| compound | symmetry | lab value | theory | result |
|---|---|---|---|---|
| TlBrF2 | C2/m | - | r2SCAN+rVV10 shifted to the HSE06 gap | static refractive index n(0) 1.93; optical dielectric constant 3.72; real part of the complex refractive index at 589 nm 2.03; optical anisotropy Δn in the long-wavelength limit 0.381; birefringence (λ = 589 nm) 0.506; lowest photon energy with direct absorption coefficient α$_{dir}$ ≥ 1 μm⁻¹ 2.73 eV |
| V4O3F9 | P1 | - | r2SCAN+U shifted to the HSE06 gap | static refractive index n(0) 1.92; optical dielectric constant 3.69; real part of the complex refractive index at 589 nm 2.07; optical anisotropy Δn in the long-wavelength limit 0.300; birefringence (λ = 589 nm) 0.435; lowest photon energy with direct absorption coefficient α$_{dir}$ ≥ 1 μm⁻¹ 2.79 eV |
| nissonite (Cu$_2$Mg$_2$(PO$_4$)$_2$(OH)$_2$·5H$_2$O) | - | refractive index 1.621 (nissonite, at 589 nm, greatest principal value) | r2SCAN+rVV10 shifted to the HSE06 gap | static refractive index n(0) 1.59; optical dielectric constant 2.52; real part of the complex refractive index at 589 nm 1.60; optical anisotropy Δn in the long-wavelength limit 0.037; birefringence (λ = 589 nm) 0.045; Abbe number (ν$_d$) 50 |
| Cs4U2V2O13 | Pmmn | - | r2SCAN shifted to the HSE06 gap with spin–orbit coupling | static refractive index n(0) 1.86; optical dielectric constant 3.45; real part of the complex refractive index at 589 nm 1.90; optical anisotropy Δn in the long-wavelength limit 0.046; birefringence (λ = 589 nm) 0.056; Abbe number (ν$_d$) 27 |
| FrRh$_5$S$_8$ | C2/m | - | r2SCAN shifted to the HSE06 gap | static refractive index n(0) 3.63; optical dielectric constant 13.1; real part of the complex refractive index at 589 nm 4.96; optical anisotropy Δn in the long-wavelength limit 0.366; birefringence (λ = 589 nm) 1.812; lowest photon energy with direct absorption coefficient α$_{dir}$ ≥ 1 μm⁻¹ 1.71 eV |
| Fr3IrH6 | Fm-3m | - | r2SCAN shifted to the HSE06 gap | static refractive index n(0) 1.95; optical dielectric constant 3.80; real part of the complex refractive index at 589 nm 2.00; Abbe number (ν$_d$) 24; lowest photon energy with direct absorption coefficient α$_{dir}$ ≥ 1 μm⁻¹ 4.34 eV; calculated onset energy in excess of the band gap E$_g$ 0.31 eV |
| C$_4$H$_{10}$N$_{12}$O$_2$ | Cc | - | r2SCAN+rVV10 shifted to the HSE06 gap | static refractive index n(0) 1.74; optical dielectric constant 3.04; real part of the complex refractive index at 589 nm 1.79; optical anisotropy Δn in the long-wavelength limit 0.220; birefringence (λ = 589 nm) 0.241; Abbe number (ν$_d$) 22 |
| LiSGaF (LiSrGaF6) | P-31c | - | r2SCAN shifted to the HSE06 gap | static refractive index n(0) 1.42; optical dielectric constant 2.01; real part of the complex refractive index at 589 nm 1.42; optical anisotropy Δn in the long-wavelength limit 0.003; birefringence (λ = 589 nm) 0.003; Abbe number (ν$_d$) 110 |
| LiAgTcF$_6$ | P$\bar{3}$1c | - | r2SCAN shifted to the HSE06 gap | static refractive index n(0) 1.62; optical dielectric constant 2.64; real part of the complex refractive index at 589 nm 1.65; optical anisotropy Δn in the long-wavelength limit 0.000; birefringence (λ = 589 nm) 0.005; Abbe number (ν$_d$) 28 |
| Ba$_2$CaCuMo$_2$F$_{14}$ | C2/c | - | r2SCAN+U shifted to the HSE06 gap | static refractive index n(0) 1.60; optical dielectric constant 2.56; real part of the complex refractive index at 589 nm 1.67; optical anisotropy Δn in the long-wavelength limit 0.032; birefringence (λ = 589 nm) 0.105; lowest photon energy with direct absorption coefficient α$_{dir}$ ≥ 1 μm⁻¹ 2.40 eV |
| Y3Au3Bi4 | I-43d | - | r2SCAN shifted to the HSE06 gap with spin–orbit coupling | static refractive index n(0) 5.35; optical dielectric constant 28.6; real part of the complex refractive index at 589 nm 4.64; lowest photon energy with direct absorption coefficient α$_{dir}$ ≥ 1 μm⁻¹ 0.78 eV; calculated onset energy in excess of the band gap E$_g$ 0.22 eV; lowest photon energy with direct absorption coefficient α$_{dir}$ ≥ 10 μm⁻¹ 0.99 eV |
| SrAlPuO$_6$ | P$\bar{3}$1c | - | r2SCAN shifted to the HSE06 gap | static refractive index n(0) 2.11; optical dielectric constant 4.46; real part of the complex refractive index at 589 nm 2.22; optical anisotropy Δn in the long-wavelength limit 0.189; birefringence (λ = 589 nm) 0.231; Abbe number (ν$_d$) 11 |
| CoFeV$_4$O$_{12}$ | P1 | - | r2SCAN+U shifted to the HSE06 gap | static refractive index n(0) 2.22; optical dielectric constant 4.92; real part of the complex refractive index at 589 nm 2.22; optical anisotropy Δn in the long-wavelength limit 0.166; birefringence (λ = 589 nm) 0.188; lowest photon energy with direct absorption coefficient α$_{dir}$ ≥ 1 μm⁻¹ 1.86 eV |
| SrPbU$_2$O$_8$ | R$\bar{3}$m | - | r2SCAN shifted to the HSE06 gap | static refractive index n(0) 2.39; optical dielectric constant 5.71; real part of the complex refractive index at 589 nm 2.52; optical anisotropy Δn in the long-wavelength limit 0.004; birefringence (λ = 589 nm) 0.053; Abbe number (ν$_d$) 13 |
| SiAsH | Pm | - | r2SCAN+rVV10 shifted to the HSE06 gap | static refractive index n(0) 2.71; optical dielectric constant 7.37; real part of the complex refractive index at 589 nm 2.92; optical anisotropy Δn in the long-wavelength limit 0.372; birefringence (λ = 589 nm) 0.446; lowest photon energy with direct absorption coefficient α$_{dir}$ ≥ 1 μm⁻¹ 2.86 eV |
| C$_{26}$H$_{36}$N$_2$O$_{10}$Zn | C2 | - | r2SCAN+rVV10 shifted to the HSE06 gap | static refractive index n(0) 1.65; optical dielectric constant 2.72; real part of the complex refractive index at 589 nm 1.68; optical anisotropy Δn in the long-wavelength limit 0.196; birefringence (λ = 589 nm) 0.220; Abbe number (ν$_d$) 32 |
| MgOsF6 | R-3 | - | r2SCAN shifted to the HSE06 gap | static refractive index n(0) 1.57; optical dielectric constant 2.46; real part of the complex refractive index at 589 nm 1.61; optical anisotropy Δn in the long-wavelength limit 0.016; birefringence (λ = 589 nm) 0.038; lowest photon energy with direct absorption coefficient α$_{dir}$ ≥ 1 μm⁻¹ 2.33 eV |
| Rb$_2$SrZn$_2$Se$_4$ | C2/m | - | r2SCAN+rVV10 shifted to the HSE06 gap | static refractive index n(0) 2.17; optical dielectric constant 4.71; real part of the complex refractive index at 589 nm 2.28; optical anisotropy Δn in the long-wavelength limit 0.055; birefringence (λ = 589 nm) 0.060; lowest photon energy with direct absorption coefficient α$_{dir}$ ≥ 1 μm⁻¹ 2.88 eV |
| MnPt$_3$O$_8$ | R$\bar{3}$m | - | r2SCAN+rVV10 shifted to the HSE06 gap | static refractive index n(0) 2.64; optical dielectric constant 6.95; real part of the complex refractive index at 589 nm 2.83; optical anisotropy Δn in the long-wavelength limit 0.654; birefringence (λ = 589 nm) 0.779; lowest photon energy with direct absorption coefficient α$_{dir}$ ≥ 1 μm⁻¹ 2.71 eV |
| K$_3$Tl$_3$CrBr$_8$ | C2/m | - | r2SCAN+U+rVV10 shifted to the HSE06 gap | static refractive index n(0) 1.78; optical dielectric constant 3.16; real part of the complex refractive index at 589 nm 1.82; optical anisotropy Δn in the long-wavelength limit 0.055; birefringence (λ = 589 nm) 0.061; Abbe number (ν$_d$) 27 |
| lanthanum tetraphosphate | C2/c | - | r2SCAN shifted to the HSE06 gap | static refractive index n(0) 1.61; optical dielectric constant 2.60; real part of the complex refractive index at 589 nm 1.62; optical anisotropy Δn in the long-wavelength limit 0.028; birefringence (λ = 589 nm) 0.029; Abbe number (ν$_d$) 75 |
| C8H24MnN2Se10Sn4 | I-4 | - | r2SCAN+rVV10 shifted to the HSE06 gap | static refractive index n(0) 2.17; optical dielectric constant 4.69; real part of the complex refractive index at 589 nm 2.37; optical anisotropy Δn in the long-wavelength limit 0.024; birefringence (λ = 589 nm) 0.041; lowest photon energy with direct absorption coefficient α$_{dir}$ ≥ 1 μm⁻¹ 2.24 eV |
| lead zirconate | P4mm | PbZrO3 (Pbam): refractive index 2.18 (at 589 nm, middle principal value), electronic permittivity 4.8 | r2SCAN shifted to the HSE06 gap | static refractive index n(0) 2.30; optical dielectric constant 5.27; real part of the complex refractive index at 589 nm 2.38; optical anisotropy Δn in the long-wavelength limit 0.022; birefringence (λ = 589 nm) 0.023; Abbe number (ν$_d$) 23 |
| CdBeSe$_2$ | Pmn2$_1$ | - | r2SCAN shifted to the HSE06 gap | static refractive index n(0) 2.45; optical dielectric constant 5.98; real part of the complex refractive index at 589 nm 2.60; optical anisotropy Δn in the long-wavelength limit 0.113; birefringence (λ = 589 nm) 0.128; lowest photon energy with direct absorption coefficient α$_{dir}$ ≥ 1 μm⁻¹ 2.64 eV |
| Cs3PaCl7 | Cm | - | r2SCAN+rVV10 shifted to the HSE06 gap | static refractive index n(0) 1.61; optical dielectric constant 2.59; real part of the complex refractive index at 589 nm 1.63; optical anisotropy Δn in the long-wavelength limit 0.015; birefringence (λ = 589 nm) 0.017; Abbe number (ν$_d$) 48 |
| ferroelectric sodium nitrite | - | refractive index 1.651 (single crystal, greatest principal value, typical value) | r2SCAN shifted to the HSE06 gap | static refractive index n(0) 1.54; optical dielectric constant 2.36; real part of the complex refractive index at 589 nm 1.56; optical anisotropy Δn in the long-wavelength limit 0.413; birefringence (λ = 589 nm) 0.445; Abbe number (ν$_d$) 35 |
| Rb$_2$HgF$_4$ | I4/mmm | - | r2SCAN shifted to the HSE06 gap | static refractive index n(0) 1.53; optical dielectric constant 2.34; real part of the complex refractive index at 589 nm 1.55; optical anisotropy Δn in the long-wavelength limit 0.005; birefringence (λ = 589 nm) 0.008; Abbe number (ν$_d$) 41 |
| Y$_3$VO$_5$(OH)$_3$ | P2$_1$/m | - | r2SCAN+U shifted to the HSE06 gap | static refractive index n(0) 1.88; optical dielectric constant 3.52; real part of the complex refractive index at 589 nm 1.90; optical anisotropy Δn in the long-wavelength limit 0.033; birefringence (λ = 589 nm) 0.035; Abbe number (ν$_d$) 45 |
| RaSrPo2 | R-3m | - | r2SCAN+rVV10 shifted to the HSE06 gap | static refractive index n(0) 2.51; optical dielectric constant 6.31; real part of the complex refractive index at 589 nm 2.87; optical anisotropy Δn in the long-wavelength limit 0.016; birefringence (λ = 589 nm) 0.047; lowest photon energy with direct absorption coefficient α$_{dir}$ ≥ 1 μm⁻¹ 2.29 eV |
| C$_{20}$H$_{12}$Cl$_4$N$_2$O$_2$ | P$\bar{1}$ | - | r2SCAN+rVV10 shifted to the HSE06 gap | static refractive index n(0) 1.85; optical dielectric constant 3.41; real part of the complex refractive index at 589 nm 1.91; optical anisotropy Δn in the long-wavelength limit 0.489; birefringence (λ = 589 nm) 0.564; Abbe number (ν$_d$) 18 |
| lanthanum tungsten nitride | Ama2 | - | r2SCAN shifted to the HSE06 gap | static refractive index n(0) 2.58; optical dielectric constant 6.64; real part of the complex refractive index at 589 nm 2.77; optical anisotropy Δn in the long-wavelength limit 0.107; birefringence (λ = 589 nm) 0.220; lowest photon energy with direct absorption coefficient α$_{dir}$ ≥ 1 μm⁻¹ 2.45 eV |
| K$_4$Tl$_3$MnO$_8$ | C2/m | - | r2SCAN shifted to the HSE06 gap | static refractive index n(0) 2.05; optical dielectric constant 4.21; real part of the complex refractive index at 589 nm 2.14; optical anisotropy Δn in the long-wavelength limit 0.237; birefringence (λ = 589 nm) 0.275; lowest photon energy with direct absorption coefficient α$_{dir}$ ≥ 1 μm⁻¹ 2.65 eV |